First-principles data

In3Ru6Ta2Zr (space group No. 65) / DFT-PBEsol / volume per atom 16 Å3/atom